- TaNbAsP (Imm2), -3% uniaxial strain along [100]: PET-MAD-S 1.6 (machine-learned potential) average volume per atom 16.5 Å³/atom
- WNi2Si3 (Pmc21): GGA-PBE average volume per atom 13.1 Å³/atom
- PbGe9 (C2): GGA-PBEsol mean first-shell distance at the Ge site 2.805 Å
- Fe3CoMnNi (P4mm): MACE-MPA-0 (machine-learned potential) average volume per atom 11.3 Å³/atom
- 2H-WS2, (0001) plane strained biaxially by -1.5%: rVV10 unit-cell edge length a 3.165 Å, unit-cell edge length c 12.57 Å, D_calc 7.551 g/cm³, mean nearest-neighbor separation 2.430 Å, shortest center-to-vertex distance in the W coordination polyhedron 2.430 Å, distance from W to its farthest first-shell neighbor 2.430 Å; vs expt.: unstrained WS2 (hexagonal, P63/mmc): density = 7.5 g/cm³ (298 K); unstrained WS2 (tungstenite, P63/mmc): a = 3.154, c = 12.362 Å
- CdSnO2 (P4mm): rVV10 average volume per atom 18.0 Å³/atom
- BaPbZr2O6 (P4/mmm): HSE06@PBE calculated band gap 4.66 eV
- Ge3SSe5 (P3m1): GGA-PBE near-Fermi-level density of states (DOS, window half-width ≈ 0.2 eV) 0.239 states/eV per atom